At the HSE06 level, C-site Si near the boundary between SiO2 and polar-face 4H-SiC (6.4 Å into the 4H-SiC from interface 1, the Si face, (0001), of 4H-SiC against SiO2, at a site bonded to 4 Si) (remark: one site in one model; this method missed its lab check) shows an isotropic HFCC (29Si) of the atom with the largest spin population, charge state +1 of -3.2 MHz.
At the HSE06 level, nitrogen vacancy (V_N) in the vicinity of the Si3N4/Si(111) interface (3.6 Å into the amorphous Si3N4 from interface 2, at a site bonded to 3 Si) (remark: one site in one model; the carrier is trapped on other atoms nearby; this method missed its lab check) shows an isotropic HFCC (29Si) of the atom with the largest spin population, charge state 0 of -1075.5 MHz.
At the HSE06 level, a Si vacancy with added 2 H near the interface of SiO2 on Si(001) (model 3) (3.4 Å into the Si from interface 1) (remark: one site in one model; this method missed its lab check) shows an isotropic HFCC (29Si) of the atom with the largest spin population, charge state +1 of -190.7 MHz.
At the HSE06 level, an interfacial Si dangling bond with two Si and one Ge neighbours at HfO2/SiO2 on Si0.5Ge0.5(001) coherently strained to Si (0.6 Å into the Si0.5Ge0.5 from interface 4, the lower (001) face of Si0.5Ge0.5 against SiO2) (remark: one site in one model; this method missed its lab check) shows an isotropic HFCC (29Si) of the atom with the largest spin population, charge state 0 of -281.2 MHz.
At the HSE06 level, an O vacancy with added F near the HfO2/Si(001) interface (0.3 Å into the amorphous HfO2 from interface 1, the upper (001) face of Si against HfO2) (remark: one site in one model; this method missed its lab check) shows an isotropic HFCC (29Si) of the atom with the largest spin population, charge state 0 of -210.5 MHz.
According to HSE06, near-interfacial V_O in an amorphous Hf0.5Zr0.5O2/SiO2 bilayer, both layers amorphous (0.3 Å into the amorphous Hf0.5Zr0.5O2 from interface 1, at a site bonded to 1 Si + 1 Zr) (remark: one site in one model; this method missed its lab check) has an isotropic HFCC (29Si) of the atom with the largest spin population, charge state +1 of -705.0 MHz.
At the HSE06 level, near-interfacial V_O in an amorphous Al2O3/SiO2 bilayer, both layers amorphous (0.5 Å into the amorphous SiO2 from interface 1, at a site bonded to 1 Al + 1 Si) (remark: one site in one model; this method missed its lab check) shows an isotropic HFCC (29Si) of the atom with the largest spin population, charge state +1 of -694.5 MHz.
According to HSE06, a Si dangling bond (backed by three Si, a centre of the Pb family) with added S near the interface of Si4O5N2/Si(001) interface (0.9 Å into the Si from interface 1) (remark: one site in one model; the passivant also bonds to other atoms; this method missed its lab check) has an isotropic HFCC (29Si) of the atom with the largest spin population, charge state 0 of -102.8 MHz.
According to HSE06, an O vacancy near the SiO2/strained-Si0.75Ge0.25(110) interface, strain set by Si (4.7 Å into the amorphous SiO2 from interface 2, at a site bonded to 2 Si) (remark: one site in one model; this method missed its lab check) has an isotropic HFCC (29Si) of the atom with the largest spin population, charge state +1 of -1076.8 MHz.
At the HSE06 level, substitutional As at a Si dangling-bond site back-bonded to three N atoms near the SiO2/Si3N4 interface (2.0 Å into the amorphous Si3N4 from interface 1) (remark: one site in one model; this method missed its lab check) shows an isotropic HFCC (29Si) of the atom with the largest spin population, charge state -1 of -944.9 MHz.
According to HSE06, an O vacancy near the interface of HfO2/SiO2 on Si(001) (0.9 Å into the amorphous SiO2 from interface 4, the lower (001) face of Si against SiO2, at a site bonded to 2 Si) (remark: one site in one model; this method missed its lab check) has an isotropic HFCC (29Si) of the atom with the largest spin population, charge state +1 of -393.9 MHz.
According to HSE06, an O vacancy near the interface of amorphous SiO2 on amorphous InGaZnO4 (model 2) (0.5 Å into the amorphous InGaZnO4 from interface 2, at a site bonded to 2 In + 1 Si) (remark: one site in one model; this method missed its lab check) has an isotropic HFCC (29Si) of the atom with the largest spin population, charge state +1 of -1002.6 MHz.
At the HSE06 level, a Si vacancy near the interface of HfO2/SiO2 on Si0.75Ge0.25(001) strained to Si (7.3 Å into the Si0.75Ge0.25 from interface 1, the upper (001) face of Si0.75Ge0.25 against SiO2, at a site bonded to 2 Ge + 2 Si) (remark: one site in one model; this method missed its lab check) shows an isotropic HFCC (29Si) of the atom with the largest spin population, charge state 0 of -160.4 MHz.
At the HSE06 level, V_N near the interfaces of Si3N4 on polar-terminated Al0.25Ga0.75N (2.3 Å into the amorphous Si3N4 from interface 2, the N face, (000-1), of Al0.25Ga0.75N against Si3N4, at a site bonded to 3 Si) (remark: one site in one model; the defect moves or rebonds away from this site; this method missed its lab check) shows an isotropic HFCC (29Si) of the atom with the largest spin population, charge state -2 of -1085.5 MHz.
At the HSE06 level, interstitial H near the Si0.5Ge0.5/Si(001) interface, with the Si0.5Ge0.5 pseudomorphic (6.8 Å into the Si from interface 1, bonded to 2 Si at charge +1, bonded to 1 Si at charge -1) (remark: one site in one model; this method missed its lab check) shows an isotropic HFCC (29Si) of the atom with the largest spin population, charge state 0 of -112.3 MHz.
At the HSE06 level, oxygen vacancy (V_O) in the vicinity of the Si2N2O/Si(001) interface (2.3 Å into the amorphous Si2N2O from interface 2, at a site bonded to 2 Si) (remark: one site in one model; this method missed its lab check) shows an isotropic HFCC (29Si) of the atom with the largest spin population, charge state +1 of -993.0 MHz.